DFT results

PdTaNbS$_{6}$, sheet; PET-OMAD-S (machine-learned potential); energy of mixing from PdNb2S6 and PdTa2S6 as such sheets -0.850 meV/atom